Simulation summary

1. TaBiCa2O6 (space group I4/m): LDA calculated minimum direct energy gap 2.342 eV